With HSE06+D3(BJ), we obtain for NbWS2Se2 (#8) a density of states within about 0.4 eV of the Fermi energy of 0.289 states/eV per atom. With DFT-LDA, we obtain for Hg at the Al position (site 2 of 6) in CoNi3Cu2Al6 (#99) (with 8.33% mercury) a density of states within about 0.4 eV of the Fermi energy of 0.377 states/eV per atom, a spin polarisation of the electronic states near the Fermi level of 0.51 %, a total spin moment per cell of 0.178 Bohr magnetons and a largest on-site spin moment of 0.086 Bohr magnetons. Calculations on Co2RuNiCu3 (#42) with r2SCAN meta-GGA yield a density of states within about 0.4 eV of the Fermi energy of 0.842 states/eV per atom, a spin polarisation of the electronic states near the Fermi level of -37.72 % and a largest on-site spin moment of 2.024 Bohr magnetons. Calculations on Ti2InN (#194) with r2SCAN+D3(BJ) yield a density of states within about 0.4 eV of the Fermi energy of 0.493 states/eV per atom. With r2SCAN meta-GGA, we obtain for Mn3Fe3PtCo (#99) a density of states within about 0.4 eV of the Fermi energy of 0.704 states/eV per atom, a spin polarisation of the electronic states near the Fermi level of -58.77 % and a largest on-site spin moment of 3.755 Bohr magnetons. With SG4, we obtain for Cd at the Au position in AuCu (#51) (on 1 of 16 sublattice sites) a density of states within about 0.4 eV of the Fermi energy of 0.299 states/eV per atom. With r2SCAN-L, we obtain for S at the N position in Ta2CN (#36) (on 1 of 8 sublattice sites) a density of states within about 0.4 eV of the Fermi energy of 0.500 states/eV per atom. Calculations on Ta at the vanadium position in V2Cr3 (#139) (on 1 of 10 sublattice sites) with rMS-RPBEl yield a density of states within about 0.4 eV of the Fermi energy of 0.770 states/eV per atom. With BLYP, we obtain for a neutral Ga vacancy (5-fold site) in LaRhNiGa2 (P4/nmm) (30-atom cell) a density of states within about 0.4 eV of the Fermi energy of 0.603 states/eV per atom. Calculations on neutral interstitial H in NbTi5O12 (#12) (cell size N_atoms = 36) with optPBE-vdW yield a density of states within about 0.4 eV of the Fermi energy of 0.508 states/eV per atom. Calculations on CrPdAs (Pnma) with r2SCAN-L yield a density of states within about 0.4 eV of the Fermi energy of 0.365 states/eV per atom, a spin polarisation of the electronic states near the Fermi level of 36.19 % and a largest on-site spin moment of 3.349 Bohr magnetons. Calculations on TaIr2Co (#40) with HSE06 hybrid DFT yield a density of states within about 0.4 eV of the Fermi energy of 0.377 states/eV per atom.